Computed values

| Crystal | Space group | Case | Theory | Theoretical smallest direct gap [eV] |
|---|---|---|---|---|
| Bi1 Sb1 Se3 | Pnma | -3% [010] uniaxial strain | HSE06@PBE | 1.232 |